Calculated properties

* Sr2HfRuO6 in P4/mmm, #123: r2SCAN (remark: doubtful) net magnetization 0.21 μ_B/atom